With PET-MAD-S 1.6 (machine-learned potential), we obtain for vanadium gallium germanide (V<sub>4</sub>GaGe) (space group No. 123) an elastic stiffness constant C<sub>44</sub> of 83.25 GPa, a Hill-averaged Poisson ratio of 0.313, a longitudinal sound speed in the polycrystalline material of 6.050 km s⁻¹, a speed of sound (shear waves, polycrystal) of 3.154 km s⁻¹ and an elastic-constant Debye temperature T<sub>D</sub> of 439.6 K.
Calculations on the Mo-Ag-Cu-Al compound Mo<sub>2</sub>Ag<sub>2</sub>CuAl<sub>3</sub> (space group No. 99) with EAM (force field) yield an elastic stiffness constant C<sub>44</sub> of 44.20 GPa and a Hill-averaged Poisson ratio of 0.353.
Calculations on the Ni-Ag-In compound Ni<sub>2</sub>AgIn<sub>2</sub> (space group No. 156) with MACE-MPA-0 (machine-learned potential) yield an elastic stiffness constant C<sub>44</sub> of 34.56 GPa, a Hill-averaged Poisson ratio of 0.325, a longitudinal sound speed in the polycrystalline material of 3.946 km s⁻¹, a speed of sound (shear waves, polycrystal) of 2.008 km s⁻¹ and an elastic-constant Debye temperature T<sub>D</sub> of 257.3 K.
Calculations on CaBi3Fe3TiO12 (space group R3) with MACE-MPA-0 (machine-learned potential) yield an elastic stiffness constant C<sub>44</sub> of 41.69 GPa, a Hill-averaged Poisson ratio of 0.295, a longitudinal sound speed in the polycrystalline material of 4.954 km s⁻¹, a speed of sound (shear waves, polycrystal) of 2.672 km s⁻¹ and an elastic-constant Debye temperature T<sub>D</sub> of 379.6 K.
Calculations on SrZnSi (space group P-6m2) (on the lattice of LaZnSi) with MACE-MPA-0 (machine-learned potential) yield an elastic stiffness constant C<sub>44</sub> of 33.16 GPa, a Hill-averaged Poisson ratio of 0.248, a longitudinal sound speed in the polycrystalline material of 5.011 km s⁻¹, a speed of sound (shear waves, polycrystal) of 2.901 km s⁻¹ and an elastic-constant Debye temperature T<sub>D</sub> of 339.3 K.
Calculations on ordered W<sub>0.625</sub>Mo<sub>0.375</sub> (space group No. 123) with DFT-r2SCAN yield an elastic stiffness constant C<sub>44</sub> of 136.2 GPa, a Hill-averaged Poisson ratio of 0.285, a longitudinal sound speed in the polycrystalline material of 5.643 km s⁻¹, a speed of sound (shear waves, polycrystal) of 3.093 km s⁻¹ and an elastic-constant Debye temperature T<sub>D</sub> of 409.1 K.
Calculations on lutetium iron cobalt carbide (LuFe<sub>2</sub>CoC) (space group No. 123) with SevenNet-l3i5 (machine-learned potential) (remark: doubtful: the cell is unstable against strain in DFT) yield an elastic stiffness constant C<sub>44</sub> of 51.95 GPa, a Hill-averaged Poisson ratio of 0.356, a longitudinal sound speed in the polycrystalline material of 5.471 km s⁻¹, a speed of sound (shear waves, polycrystal) of 2.583 km s⁻¹ and an elastic-constant Debye temperature T<sub>D</sub> of 380.6 K.
With MACE-MPA-0 (machine-learned potential), we obtain for Hf3NiRh2 (space group P4/mmm) an elastic stiffness constant C<sub>44</sub> of 46.65 GPa, a Hill-averaged Poisson ratio of 0.390, a longitudinal sound speed in the polycrystalline material of 3.983 km s⁻¹, a speed of sound (shear waves, polycrystal) of 1.694 km s⁻¹ and an elastic-constant Debye temperature T<sub>D</sub> of 221.6 K.
Calculations on the Sc-Rh-Pt-Pd compound Sc<sub>4</sub>RhPt<sub>2</sub>Pd (space group No. 166) with MACE-MPA-0 (machine-learned potential) yield an elastic stiffness constant C<sub>44</sub> of 35.46 GPa, a Hill-averaged Poisson ratio of 0.357, a longitudinal sound speed in the polycrystalline material of 4.424 km s⁻¹, a speed of sound (shear waves, polycrystal) of 2.083 km s⁻¹ and an elastic-constant Debye temperature T<sub>D</sub> of 268.1 K.
With MACE-MPA-0 (machine-learned potential), we obtain for the W-Co-Al compound WCo<sub>3</sub>Al<sub>2</sub> (space group No. 123) an elastic stiffness constant C<sub>44</sub> of 142.1 GPa, a Hill-averaged Poisson ratio of 0.281, a longitudinal sound speed in the polycrystalline material of 6.374 km s⁻¹, a speed of sound (shear waves, polycrystal) of 3.515 km s⁻¹ and an elastic-constant Debye temperature T<sub>D</sub> of 508.7 K.
Calculations on potassium hexafluorozirconate (space group No. 189) (in the unit cell of K₂UF₆) with PET-OMat-S (machine-learned potential) yield an elastic stiffness constant C<sub>44</sub> of 11.05 GPa, a Hill-averaged Poisson ratio of 0.286, a longitudinal sound speed in the polycrystalline material of 3.757 km s⁻¹, a speed of sound (shear waves, polycrystal) of 2.058 km s⁻¹ and an elastic-constant Debye temperature T<sub>D</sub> of 270.7 K.
With DFT-PBEsol, we obtain for CsNiIrCl6 (space group P312) an elastic stiffness constant C<sub>44</sub> of 6.84 GPa, a maximum site-projected spin moment of 1.402 μB, a Hill-averaged Poisson ratio of 0.309, a longitudinal sound speed in the polycrystalline material of 3.069 km s⁻¹, a speed of sound (shear waves, polycrystal) of 1.614 km s⁻¹ and an elastic-constant Debye temperature T<sub>D</sub> of 177.0 K.